1. Cl2 P1 Rh1 [P3m1], nanosheet, 1-layer: HSE06+D3 mean nearest-neighbour distance 2.200 Å, height difference Δz between the highest and lowest atoms 4.588 Å, cell length a 3.472 Å
2. IrNi4Zn5 [P4/mmm], (110) surface, 6.2 Å film: DFT (PBEsol) mean nearest-neighbour distance 2.445 Å, slab thickness between the outermost nuclei 4.433 Å, shortest interatomic contact 2.376 Å
3. SrCoGe2 [R-3m], (11-20) surface, 4.0 Å film: DFT (PBEsol) mean nearest-neighbour distance 2.550 Å, slab thickness between the outermost nuclei 2.201 Å, shortest interatomic contact 2.310 Å
4. BaTiSe3 [P3m1], (11-20) surface, 6.8 Å film: DFT (PBEsol) mean nearest-neighbour distance 2.549 Å, slab thickness between the outermost nuclei 6.455 Å, shortest interatomic contact 2.300 Å
5. Zr3VIn2C2 [P3m1], (11-20) surface, 4.9 Å film: r2SCAN meta-GGA mean nearest-neighbour distance 2.319 Å, slab thickness between the outermost nuclei 3.290 Å, shortest interatomic contact 1.953 Å
6. In1 Pd2 Tb2 [P4/mbm], (100) surface, t_film = 3.8 Å: DFT (PBEsol) mean nearest-neighbour distance 2.696 Å, slab thickness between the outermost nuclei 2.659 Å, shortest interatomic contact 2.672 Å
7. La1 Mg1 Sn1 [I4/mmm], (100) surface, t_film = 6.8 Å: r2SCAN meta-GGA mean nearest-neighbour distance 3.123 Å, slab thickness between the outermost nuclei 4.684 Å, shortest interatomic contact 3.019 Å
8. Fe1 Ga1 Pt3 [C2/c], (010) surface, t_film = 21.7 Å: r2SCAN meta-GGA mean nearest-neighbour distance 2.600 Å, slab thickness between the outermost nuclei 20.42 Å, shortest interatomic contact 2.544 Å
9. Mo1 Ni5 Pt6 [Immm], (001) surface, t_film = 5.7 Å: DFT (PBEsol) mean nearest-neighbour distance 2.556 Å, slab thickness between the outermost nuclei 3.730 Å, shortest interatomic contact 2.526 Å
10. Fe2Co5Si [Pbam], (100) surface, 12.0 Å film: r2SCAN meta-GGA mean nearest-neighbour distance 2.353 Å, slab thickness between the outermost nuclei 11.35 Å, shortest interatomic contact 2.281 Å
11. LaIrIn2 [Cmcm], (010) surface, 15.3 Å film: r2SCAN meta-GGA mean nearest-neighbour distance 2.850 Å, slab thickness between the outermost nuclei 13.68 Å, shortest interatomic contact 2.771 Å
12. Rh1 Sc2 Zn1 [P4/mmm], (110) surface, t_film = 9.1 Å: r2SCAN meta-GGA mean nearest-neighbour distance 2.736 Å, slab thickness between the outermost nuclei 7.001 Å, shortest interatomic contact 2.631 Å